Calculated properties

| Crystal | Space group | Method | Remark | Result |
|---|---|---|---|---|
| MgTiF6 | R-3 | PBEsol | doubtful: the cell may not be fully relaxed | bulk modulus K 19 GPa |
| Al3Pt5 | Pbam | r²SCAN+SOC | - | volume 14.5 Å³ per atom |